{"formula": "Ca2VN3", "sg": "Cmc21", "case": "neutral N vacancy (5-fold site), 36-atom cell, from the pure elements", "xc": "r2SCAN", "ΔEf [eV]": 3.53}
{"formula": "Sn5S8Se2", "sg": "C2/m, #12", "case": "freestanding sheet, 1 layer", "xc": "r²SCAN+D3(BJ)", "mean nearest-neighbour distance [Å]": 2.582, "vertical height h between the lowest and highest atoms [Å]": 3.272, "unit-cell edge length a [Å]": 3.693, "cell parameter along the b axis [Å]": 31.92}